DFT results

| crystal | space group | system | functional | remark | result |
|---|---|---|---|---|---|
| La2CF2 | P-3m1 | - | PET-MAD-S 1.6 (machine-learned potential) | - | compression modulus 93 GPa |
| V2Ta2C3 | R3m | - | DFT (PBEsol) | - | lowest optical phonon frequency at Γ (imaginary shown as negative) 87.17 cm^-1 |
| Al3FeTaZr | R3m | - | AM05 | - | average DOS within approximately ±0.2 eV of the Fermi level 0.866 states/eV per atom; spin polarization around the Fermi energy -11.00 %; largest on-site spin moment 1.602 μB |
| Ba4AsBr4Cl | Immm | - | r2SCAN meta-GGA | - | volume 39.5 A^3/atom |
| LiCdBi | F-43m | - | DFT (PBEsol) | - | polycrystalline longitudinal sound velocity 2.953 km/s; transverse elastic wave velocity in the polycrystal 1.582 km/s; Debye temperature from elastic constants 177.1 K |
| Ti2Zr3VN6 | P-3m1 | - | N12 | - | volume 10.3 A^3/atom |
| Ge3Si5 | R3m | +1.6% uniaxial strain along [0001], other dimensions held | HSE06 hybrid DFT | - | calculated lowest direct bandgap 1.522 eV; energy relative to the unstrained structure 3.159 meV/atom; applied uniaxial stress (σ > 0 for tension) 2.968 GPa |
| HgRb2SiSe4 | I-42m | - | PET-OMat-S (machine-learned potential) | without LO-TO splitting | ω_max(Γ) 383 cm^-1 |
| L12 Pt3Cr | - | +1.5% biaxial strain in the (001) plane | HSE06 hybrid DFT | without LO-TO splitting | ω_max(Γ) 197 cm^-1 |
| Ni2Co2Ru | R-3m | -0.8% biaxial strain in the (0001) plane | MACE-MPA-0 (machine-learned potential) | - | lowest optical phonon frequency at Γ (imaginary shown as negative) 81.40 cm^-1 |
| VTa3Nb2 | R-3m | - | SevenNet-0 (machine-learned potential) | - | isotropic shear modulus μ (Hill approximation) 37.69 GPa; E_VRH 104.6 GPa; highest phonon frequency at q = 0 for the cell used in the calculation 196.9 cm^-1; E_mix (ref. NbV2 and NbTa2, both Fd-3m) 11.94 meV/atom; Poisson's ratio (Voigt–Reuss–Hill average) 0.388; polycrystalline longitudinal sound velocity 4.147 km/s |
| ScLa2SbTe6 | Cm | - | r2SCAN+D3(BJ) | - | E_f -1.24 eV per atom |